Calculated properties

Cu₂B₂SeS₃ in P222₁
functional: r²SCAN
net magnetic moment: 0.00 μB per atom

Mn₂Co₅Sb in R3̄m
functional: r²SCAN
formation energy: -0.10 eV per atom

chromium sulfide chloride (CrSCl) in Pnma
functional: PBE
formation energy: -0.88 eV per atom

HgPtS2 in P21/c
functional: r²SCAN
formation energy: -0.38 eV per atom